Computed values

formula, space group, case, theory, result
orthorhombic CsRbBr4Cl2, "Pmn21, orthorhombic", -, G₀W₀@r²SCAN (with r²SCAN's spin-orbit coupling added), theoretical least direct gap by G0W0 with spin-orbit coupling 4.80 eV; theoretical excess of the least direct gap over the band gap by G0W0 with spin-orbit coupling 0.05 eV
hexagonal scandium monophosphide (ScP), "P-6m2, hexagonal", -, r2SCAN, magnetic moment 0.00 μB per atom
tetragonal BaCu2As4, "I4/mmm, tetragonal", -, r2SCAN, volume 22.6 Å³ per atom
K2MgTa2O7, R-3m, -, HSE06, theoretical band gap 5.04 eV
cubic potassium fluoborate (KBF4), "F-43m, cubic", -, r²SCAN+rVV10, "lowest optical vibration at Γ -85 cm⁻¹; highest vibration at Γ, with the longitudinal shift 1157 cm⁻¹"
hexagonal Sr2CaNiSi, "P-6m2, hexagonal", "wavelength: 633, thickness: 10", "PBEsol, from the optical spectrum", plasma energy of the free electrons 2.80 eV
Li2Sr2SbP, P-6m2, -, r²SCAN+rVV10, density 3.80 g/cm³; energy above competing phases 40 meV/atom; cohesive energy 3.36 eV/atom
tetragonal Li3Pt2Sb2, "P-4m2, tetragonal", -, r2SCAN, volume 17.2 Å³ per atom
trigonal SrMg2As2, "P-3m1, trigonal", -, r²SCAN+rVV10, static dielectric constant 13.0
cubic MoAgZn6, "Fm-3m, cubic", -, r2SCAN, formation energy -0.04 eV per atom
cubic LaNiH3, "Pm-3m, cubic", -, r2SCAN, magnetic moment 0.00 μB per atom
tetragonal NaAgF4, "I4/mcm, tetragonal", -, HSE06, theoretical band gap 3.72 eV